Simulation summary

When TaZnSi2 in P4/mmm, No. 123 is calculated with DFT-r2SCAN, the ρ_calc is 8.614 g/cm3, the average nearest-neighbor distance is 2.692 angstrom, the unit-cell edge length a is 4.062 angstrom, the c lattice constant is 3.535 angstrom and the average Si-site bond length (12 nearest neighbors) is 2.752 angstrom.
When MgY2Cu in Cmmm is calculated with DFT-r2SCAN, the unit-cell edge length a is 4.956 angstrom, the lattice parameter b is 4.966 angstrom, the c lattice constant is 7.938 angstrom, the ρ_calc is 4.516 g/cm3, the average nearest-neighbor distance is 3.086 angstrom and the mean separation ⟨d⟩ between copper and its 8 closest neighbors is 2.989 angstrom.
When PtAg in P-6m2, No. 187 is calculated with DFT-PBEsol, the C13 is 123.3 GPa, the C33 is 305.9 GPa, the C44 is 37.83 GPa, the VRH Poisson's ratio is 0.350, the polycrystalline P-wave velocity is 4.216 km/s and the transverse sound velocity vt of the polycrystalline aggregate is 2.027 km/s.
When Au3Ag4 in Immm, No. 71 (+3.6% [010] uniaxial strain) is calculated with DFT-HSE06, the atomic volume is 17.7 Å^3/atom.
When Cs2Rb2AuBr3 in Cmmm, No. 65 is calculated with BEEF-vdW, the atomic volume is 49.2 Å^3/atom.
We ran MACE-MPA-0 (machine-learned potential) on TaRu5 in Cmmm (remark: without LO-TO splitting) and found that its maximum zone-center phonon frequency (no LO-TO splitting) is 195 cm⁻¹.
When Ba2SiGeO6 in Fm-3m, No. 225 is calculated with DFT-r2SCAN (remark: doubtful), the mean high-frequency relative permittivity is 4.958 and the direction-averaged n(0) is 2.227.
When CaScAs in P4/nmm, No. 129 is calculated with DFT-PBEsol, the lowest q = 0 optical phonon frequency ν_opt (minus sign if imaginary) is 108.4 cm⁻¹.
We ran HSEsol+SOC on V6InSb in Pm-3 and found that its atomic volume is 14.3 Å^3/atom.
We ran HSE12s on In5N4As in I-4m2 and found that its density of states N(E) averaged over approximately EF ± 0.2 eV is 0.096 states/eV per atom.
When RhCu2Al in I4/mmm, No. 139 is calculated with DFT-r2SCAN, the ρ_calc is 8.447 g/cm3, the average nearest-neighbor distance is 2.531 angstrom, the unit-cell edge length a is 3.580 angstrom, the c lattice constant is 7.885 angstrom and the average Rh-site bond length (12 nearest neighbors) is 2.619 angstrom.
When InB4PSbAs3 in P1, No. 1 is calculated with optB86b-vdW (remark: doubtful: it includes the strain energy of another functional's geometry), the formation energy per atom is 0.15 eV atom⁻¹.